Calculations on the recoil ejection of Si from the surface of Si(111) surface with every top-layer atom capped by a single H (kick along the outward normal to the Si atom, which has 4 Si-Si bonds to the surface and lies 2.26 Å below the highest atom, 1.15 nm² cell at 0 K, one trajectory after a recoil of 13.28 eV) with r2SCAN molecular dynamics yield a ΔPE at 49.03 fs of 8.40 eV, a ΔPE at 60.52 fs of 9.80 eV, a ΔPE at 75.92 fs of 10.86 eV, a ΔPE at 93.03 fs of 11.45 eV and a ΔPE at 115.03 fs of 11.57 eV.

Calculations on one impact of a neutral 25 eV He atom on clean (100) surface of tungsten (incident along the normal, on a line that passes 1.41 Å from W at the top and 1.74 Å from W at the top, slab at 0 K, depths below the host's highest atom, negative above it) with r2SCAN molecular dynamics (remark: one trajectory, not a mean) yield a ΔPE at 82.6 fs of 3.22 eV and a ΔPE at 208.6 fs of 2.74 eV.